Calculated properties

pristine (001) facet of m-HfO2, N atom (bonded to 2 C and Si) of intact adsorbed SiMe2(NMe2)2, adsorbate coverage of 0.95 per nm²; PBEsol ΔSCF on r2SCAN+rVV10 geometries (remark: not checked against measurements; the surface is metastable, as it has a lower form; a bond of the surface opens); core-level N 1s binding-energy shift (relative to N bonded to 2 C and Si in gaseous SiMe2(NMe2)2): 0.42 eV
bare Pt(111), N atom (in C6H18N3Si; bonded to 2 C and Si) of reacted SiH(NMe2)3 (split into C6H18N3Si (on Pt) and H (on Pt)), coverage 0.94 per nm²; RPBE ΔSCF on r2SCAN+rVV10 geometries (remark: not checked against measurements; other products may be lower; the hole is probably overscreened in this small cell); core-level N 1s binding-energy shift (relative to N bonded to 2 C and Si in gaseous SiH(NMe2)3, after adding the adsorbate-free surface's work function): 0.27 eV